{"formula": "near-interface Ga dangling bond with three N back-bonds at SiO₂ on both polar faces of Al₀.₂₅Ga₀.₇₅N", "case": "0.6 Å into the Al0.25Ga0.75N from interface 1, the metal face, (0001), of Al0.25Ga0.75N against SiO2, total charge 0, reaction: among the atoms of Ga• + H2S, a step that breaks Ga-O and S-H and forms Al-S, Ga-O and O-H", "xc": "HSE06 hybrid DFT", "remark": "one path at one site in one model; not checked against measurements", "energy of the initial state relative to the neutral dangling bond alone and H2S in the gas [eV]": -0.11, "energy of the final state relative to the neutral dangling bond alone and H2S in the gas [eV]": -0.30}
{"formula": "C₃≡Si• defect near the nitrided SiO₂/4H-SiC interface on the (0001) and (000-1) faces", "case": "0.7 Å into the 4H-SiC from interface 1, the Si face, (0001), of 4H-SiC against nitrided SiO2, total charge 0, reaction: Si• + H2S → Si-SH + H", "xc": "r²SCAN+rVV10", "remark": "one path at one site in one model; the bonds that change differ from those named; not checked against measurements", "energy of the initial state relative to the neutral dangling bond alone and H2S in the gas [eV]": 0.24}